First-principles data

We ran r²SCAN molecular dynamics on one impact of a neutral 25 eV He atom on pristine W(100) (normally incident, aimed 1.19 Å from a top-layer W atom and 1.11 Å from one 1.5 Å deep, substrate temperature 0 K, depths relative to the highest substrate atom, negative above it) (remark: one trajectory, not a mean) and found that its net potential-energy increase ΔEp after 82.1 fs is 1.27 eV.
We ran PBEsol on r²SCAN geometries on Re on Ta's site in amorphous Ta4N5 (mean over sites) (remark: not checked against measurements; a learned potential made the glass) and found that its substitution energy with bulk Re and bulk Ta as reference states is 2.55 eV.